Calculations on Zr substituting for Al and paired with an Al self-interstitial in orthorhombic ZrAl (Cmcm) (most stable of the geometries considered) with RPBE + dilute-defect thermodynamics (remark: not checked against measurements) yield an apparent defect formation energy at 300 °C, stoichiometric composition of 3.31 eV, an E$_{f}$^eff (300 °C, 0.2 at.% excess Al) of 3.92 eV and an E$_{f}$^eff (300 °C, 0.2 at.% excess Zr) of 2.71 eV.
Calculations on the gas-phase ligand exchange Pt(CH3)2(cod) + Si2H6 → PtH(CH3)(cod) + CH3SiH2SiH3 (cod: 1,5-cyclooctadiene) with ωB97M-V//ωB97X-D3(BJ) (remark: not checked against measurements; part of the path wasn't followed, so the barrier may be higher) yield a relative enthalpy ΔH of the singlet TS in step 1 of 2 at 298 K (separated reactants as zero) of 51.3 kJ mol⁻¹.
Calculations on an isolated Pt atom on suspended defect-free single-layer h-BN, strained 4% biaxially in tension with rev-vdW-DF2 on r2SCAN+rVV10 geometries (remark: not checked against measurements) yield a barrier to cross the sheet from its landing position of 4.73 eV.
With r2SCAN+rVV10, we obtain for the reaction SiH2* → SiH* + H* (decomposition of an adsorbed fragment; the group's H moves to a surface Si atom that is two bonds from its site) bridging the two atoms of one dimer (Ge and Ge) on otherwise clean Si(001)-2×1 (2.36 nm² cell) (remark: not checked against measurements; the path was followed in a higher electronic state) a Δ$_{r}$E of -0.01 eV.
Calculations on the etch step CH3Cl(g) → CH3 (on 2 Cu) + Cl (on 4 Cu) (CH3Cl breaking its C-Cl bond) on clean Cu(100) (cell area 1.01 nm²) with RPBE//r2SCAN+rVV10 (remark: not checked against measurements) yield an E$_{ads}$ of the reactant prior to reaction (more negative = stronger binding) of 0.19 eV and a reaction energy with the separated reactants as the zero of energy of -0.53 eV.
Calculations on MoCl$_{5}$ on H-precovered Mo(321) (10.8 H/nm²) (A = 1.11 nm²) with rev-vdW-DF2 (remark: the layer rearranges into a higher form than its reference, and a lower one may exist; it may split as it lands) yield a shortest bond from adsorbate Mo to surface Mo of 2.52 Å, a d$_{min}$(Cl–Mo), adsorbate Cl to surface Mo of 2.44 Å and a longest intra-adsorbate Mo-Cl bond length of 2.69 Å.
Calculations on a surface Ir atom (bonded to 9 Ir, and to C of the adsorbate; 1.1 Å below the adsorbate-free surface's top heavy atom) beside intact adsorbed CO on p(2×2)-O/Ir(111) (0.25 ML, fcc hollow) (0.98 nm⁻² coverage) with r2SCAN ΔSCF on r2SCAN+rVV10 geometries yield an Ir 4f7/2 core-level binding energy (CLBE, Fermi-level reference, aligned to one measured peak) of 60.97 eV, an Ir 4f7/2 chemical shift referenced to the substrate's own Ir 4f7/2 line of 0.16 eV, an initial-state contribution to the Ir 4f7/2 core-level shift relative to the substrate peak of -0.21 eV and an Ir 4f7/2 final-state shift vs. the substrate line of 0.37 eV.
Calculations on gaseous AlMe2(CH2SiMe3) (name: dimethyl(trimethylsilylmethyl)aluminium) with ωB97M-V//ωB97X-D3(BJ) yield an E(cation, optimized) − E(cation, neutral geometry) of -0.83 eV.